Computed values

According to r²SCAN+rVV10, one Pt adatom on Stone-Wales-defective free-standing graphene (remark: not checked against measurements; assumes that the spin changes freely) has a penetration barrier through the sheet from the landing site of 4.08 eV. According to RPBE on r²SCAN+rVV10 geometries, one Nb atom on free-standing graphene with a single C vacancy whose 3 rim atoms are replaced by N (remark: not checked against measurements; the saddle is unconfirmed; leaving the opening costs more) has a penetration barrier through the sheet from the landing site of 2.62 eV. According to r²SCAN+rVV10, Y adatom on free-standing single-layer 1H-MoS2 with a 21.8° tilt boundary of 5- and 7-fold rings containing Mo-Mo bonds (remark: not checked against measurements) has a penetration barrier through the sheet from the landing site of 4.26 eV. At the r²SCAN+rVV10 level, one gallium atom on an unsupported, defect-free monolayer of 1T-ZrS2 (remark: not checked against measurements; may not be converged) shows a penetration barrier through the sheet from the landing site of 4.33 eV. At the HSE06+rVV10 on r²SCAN+rVV10 geometries level, one Cu atom on free-standing single-layer 1H-MoS2 with 2 S vacancies at nearest separation across the two faces, at +2% (tensile) biaxial strain (remark: not checked against measurements) shows a penetration barrier through the sheet from the landing site of 2.08 eV. According to RPBE on r²SCAN+rVV10 geometries, one Mn atom on free-standing graphene with a 21.8° tilt boundary of pentagons and heptagons (remark: not checked against measurements; assumes that the spin changes freely) has a penetration barrier through the sheet from the landing site of 4.39 eV. According to r²SCAN+rVV10, one Ru atom on substrate-free monolayer 1H-MoSe2 with a Mo-centred vacancy including three of its first-shell Se atoms (cut from the top face) (remark: not checked against measurements; assumes that the spin changes freely; leaving the opening costs more) has a permeation barrier through the sheet from the upper side, relative to the adsorption site where the atom lands of 0.85 eV, an energy barrier for penetration through the sheet from below, measured from the landing site of 0.97 eV and a penetration barrier through the sheet from the most stable site of 1.03 eV. At the rev-vdW-DF2 on r²SCAN+rVV10 geometries level, Bi adatom on a free-standing 1T-ZrS2 monolayer containing a single top-layer S vacancy (remark: not checked against measurements; may not be converged) shows a permeation barrier through the sheet from the upper side, relative to the adsorption site where the atom lands of 3.47 eV and an energy barrier for penetration through the sheet from below, measured from the landing site of 3.47 eV. According to RPBE on r²SCAN+rVV10 geometries, Mg adatom on a free-standing graphene sheet with a C monovacancy edged by 3 N dopants, one on each rim site (remark: not checked against measurements; leaving the opening costs more) has a penetration barrier through the sheet from the landing site of 2.15 eV. At the RPBE on r²SCAN+rVV10 geometries level, one Ga atom on free-standing graphene with a divacancy whose 4 rim atoms are replaced by O (remark: not checked against measurements) shows a penetration barrier through the sheet from the landing site of 1.77 eV. At the rev-vdW-DF2 on r²SCAN+rVV10 geometries level, one Ag atom on free-standing monolayer 1T-TiS2 with two S vacancies, one in each face and as close as they can be (remark: not checked against measurements; the empty opening is metastable) shows a penetration barrier through the sheet from the landing site of 1.08 eV. According to r²SCAN+rVV10, single Rh atom on freestanding 1H-WS2 monolayer with one S vacancy in the top S layer (remark: not checked against measurements) has a permeation barrier through the sheet from the upper side, relative to the adsorption site where the atom lands of 5.66 eV and an energy barrier for penetration through the sheet from below, measured from the landing site of 3.63 eV. At the RPBE on r²SCAN+rVV10 geometries level, single Au atom on freestanding 1H-WS2 monolayer with one S vacancy in the top S layer (remark: not checked against measurements) shows a permeation barrier through the sheet from the upper side, relative to the adsorption site where the atom lands of 6.85 eV and an energy barrier for penetration through the sheet from below, measured from the landing site of 5.57 eV. According to RPBE on r²SCAN+rVV10 geometries, single-atom Mo on a suspended graphene sheet with a 4N-substituted divacancy rim (remark: not checked against measurements; leaving the opening costs more) has a penetration barrier through the sheet from the landing site of 0.59 eV. At the RPBE on r²SCAN+rVV10 geometries level, one Zn atom on free-standing monolayer 1H-MoSe2 with two Se vacancies, one in each face and as close as they can be (remark: not checked against measurements; assumes that the spin changes freely) shows a penetration barrier through the sheet from the landing site of 2.56 eV. At the RPBE on r²SCAN+rVV10 geometries level, Ir adatom on free-standing 1L 1H-MoTe2 with one top-face Te atom exchanged for O (remark: not checked against measurements; may not be converged; a trap on the path costs more to leave; from below, a trap on the path costs more to leave) shows a permeation barrier through the sheet from the upper side, relative to the adsorption site where the atom lands of 0.21 eV and an energy barrier for penetration through the sheet from below, measured from the landing site of 0.22 eV.